DFT results

Q: What does r2SCAN+rVV10 give for the reaction [C4H9O3P]H* + MoF6 → [C4H9O3P]MoF5* + HF at a full inhibitor layer of butylphosphonic acid (bound by BuPO3H2 → PC4H10O3* + ½ H2; 5.9 per nm²) on bare Mo(110) slab (1.54 nm² supercell) (remark: not checked against measurements; from a constrained structure, not a true saddle; its electronic state is in doubt)?
A: The ETS relative to the separated reactants is 2.80 eV.

Q: What does r2SCAN+rVV10 give for the reaction [C6H5O]* + MoCl5 → Cl* + [C6H5O]MoCl4 at a full inhibitor layer of phenol (bound by phenol → C6H5O* + ½ H2; 5.6 per nm²) on clean TiN (100) facet (1.78 nm² supercell) (remark: not checked against measurements; from a constrained structure, not a true saddle)?
A: The ETS relative to the separated reactants is 4.92 eV.